1T-NbSe$_{2}$ (P$\bar{3}$m1); RPA@r2SCAN; energy relative to the trigonal prismatic (2H) structure: 36.84 meV/atom